Computed values

crystal; symmetry; case; theory; remark; result
hexagonal La2O3; P-3m1; Zr on La's site next to a vacancy of O, charge +2, spin 1/2, on the O site with 4 La at a mean 2.39 Å, about C3v symmetry, nucleus: La with 7 O at 2.35 to 2.93 Å, 3.82 Å from the atom with the most spin, mean of 6 alike; r2SCAN on HSE06 geometries; -; Voronoi atomic spin population ρ 0.002 electrons
Si; -; (Bi_{Si} + v_{Si}) complex, charge 0, spin 1/2, about Cs symmetry, nucleus: Si with 3 Si at 2.34 to 2.35 Å and 1 Bi at 2.71 Å, 4.52 Å from the atom with the most spin, mean of 2 alike; DD-PBE0 on HSE06 geometries; "the ground state is unsure; may be spin-contaminated"; Voronoi atomic spin population ρ 0.075 electrons
monoclinic HfO2; No. 14; Sr_{Hf}, charge -1, spin 1/2, about C1 symmetry, nucleus: Hf with 7 O at 2.02 to 2.43 Å, 2.02 Å from the atom with the most spin; r2SCAN on HSE06 geometries; this charge is never the stable one; Voronoi atomic spin population ρ -0.014 electrons
β-Si3N4; -; Hg_{Si}, charge +1, spin 3/2, about C1 symmetry, nucleus: Hg with 4 N at 2.04 to 2.15 Å, part of the defect, 2.13 Å from the atom with the most spin; DFT-HSE06; the ground state is unsure; "Voronoi atomic spin population ρ 0.132 electrons; spin-up minus spin-down s occupation in the atom's PAW sphere -0.020 electrons; integrated p spin density inside the atomic PAW sphere 0.009 electrons; d-orbital spin population in the atom's PAW sphere 0.137 electrons"
rutile TiO2; No. 136; Ir_{Ti}, charge +2, spin 3/2, about D2h symmetry, nucleus: Ti with 6 O at 1.86 to 2.06 Å, 3.06 Å from the atom with the most spin, mean of 2 alike; r2SCAN on HSE06 geometries; -; Voronoi atomic spin population ρ 0.004 electrons
cubic diamond (C); -; (Be_{C} + Sn_{C}) complex, charge -1, spin 1/2, about C3v symmetry, nucleus: Sn with 6 C at 1.93 to 2.46 Å and 1 Be at 1.96 Å, part of the defect, 1.96 Å from the atom with the most spin; PBEsol on HSE06 geometries; -; Voronoi atomic spin population ρ 0.171 electrons
Ge; -; (C_{Ge} + N_{Ge}) complex, at the measured lattice, charge 0, spin 1/2, about C3v symmetry, nucleus: Ge with 1 C at 1.99 Å and 3 Ge at 2.47 to 2.50 Å, 1.99 Å from the atom with the most spin, mean of 3 alike; PBEsol on HSE06 geometries; -; Voronoi atomic spin population ρ 0.004 electrons
rutile SnO2; No. 136; Os_{Sn}, charge +1, spin 3/2, about D2h symmetry, nucleus: Sn with 6 O at 2.05 to 2.12 Å, 3.72 Å from the atom with the most spin, mean of 4 alike; PBEsol on HSE06 geometries; -; Voronoi atomic spin population ρ 0.004 electrons
GaN; -; (Mn_{Ga} + Sn_{Ga}) complex, charge +1, spin 2, about C1 symmetry, nucleus: Sn with 4 N at 2.02 to 2.05 Å, part of the defect, 3.27 Å from the atom with the most spin; PBEsol on HSE06 geometries; -; Voronoi atomic spin population ρ 0.013 electrons
zinc blende SiC; -; Pt_{Si}, 3C polytype, charge +1, spin 1/2, about C1 symmetry, nucleus: Si with 4 C at 1.88 Å, 3.15 Å from the atom with the most spin; DFT-HSE06; -; "Voronoi atomic spin population ρ 0.018 electrons; spin-up minus spin-down s occupation in the atom's PAW sphere 0.001 electrons; integrated p spin density inside the atomic PAW sphere 0.003 electrons; d-orbital spin population in the atom's PAW sphere 0.005 electrons"
alpha-Al2O3; No. 167; Ir_{Al}, charge +2, spin 1, about C1 symmetry, nucleus: O with 3 Al at 1.88 to 2.04 Å and 1 Ir at 1.95 Å, 1.95 Å from the atom with the most spin; r2SCAN on HSE06 geometries; -; Voronoi atomic spin population ρ 0.090 electrons
monoclinic ZrO2; -; (Cl_{O} + O_{i}) complex, charge -2, spin 1/2, on the O site with 3 Zr at a mean 2.09 Å, about C1 symmetry, nucleus: Zr with 7 O at 2.05 to 2.21 Å, 3.38 Å from the atom with the most spin; r2SCAN on HSE06 geometries; -; Voronoi atomic spin population ρ 0.025 electrons
zinc blende Si0.5Ge0.5; -; Ag_{Si}, an ordered alloy, charge +1, spin 1, about Cs symmetry, nucleus: Ag with 4 Ge at 2.52 to 2.58 Å, part of the defect, 2.52 Å from the atom with the most spin; r2SCAN on HSE06 geometries; -; Voronoi atomic spin population ρ 0.264 electrons
AlN; -; (Zr_{Al} + Zr_{Al}) complex, charge -1, spin 1/2, about Cs symmetry, nucleus: Zr with 5 N at 2.11 to 2.62 Å, part of the defect and with the most spin; PBEsol on HSE06 geometries; -; Voronoi atomic spin population ρ 0.323 electrons
ordered Hf0.5Zr0.5O2; No. 7; (Al_{Hf} + Ti_{Hf}) complex, polar orthorhombic phase, Hf and Zr in alternate (001) planes, charge 0, spin 1/2, about C1 symmetry, nucleus: Hf with 7 O at 2.05 to 2.30 Å, 3.61 Å from the atom with the most spin; r2SCAN on HSE06 geometries; a lower, rearranged state exists; Voronoi atomic spin population ρ 0.000 electrons
InP; -; (C_{P} + v_{P}) complex, charge +1, spin 1/2, about Cs symmetry, nucleus: In with 3 P at 2.53 to 2.54 Å, with the most spin; PBEsol on HSE06 geometries; this charge is never the stable one; Voronoi atomic spin population ρ 0.248 electrons
HfSiO4; No. 141; (F_{O} + P_{Si}) complex, charge -1, spin 1/2, about C1 symmetry, nucleus: Si with 4 O at 1.66 to 1.74 Å and 1 P at 2.45 Å, 2.45 Å from the atom with the most spin; PBEsol on HSE06 geometries; this charge is never the stable one; Voronoi atomic spin population ρ 0.034 electrons
BN; F-43m; Cu on B's site, charge +1, spin 3/2, about Td symmetry, nucleus: Cu with 4 N at 1.80 Å, part of the defect and with the most spin; DD-PBE0 on HSE06 geometries; -; Voronoi atomic spin population ρ 0.841 electrons
MgO; -; (F_{O} + Sc_{Mg}) complex, charge +1, spin 1/2, about C2v symmetry, nucleus: Sc with 5 O at 2.12 to 2.20 Å and 1 F at 2.26 Å, part of the defect and with the most spin; PBEsol on HSE06 geometries; -; Voronoi atomic spin population ρ 0.503 electrons
α-quartz SiO2; -; (S_{O} + v_{Si}) complex, charge +1, spin 1/2, about C1 symmetry, nucleus: Si with 4 O at 1.58 to 1.82 Å, part of the defect, 5.61 Å from the atom with the most spin; PBEsol on HSE06 geometries; this charge is never the stable one; Voronoi atomic spin population ρ 0.000 electrons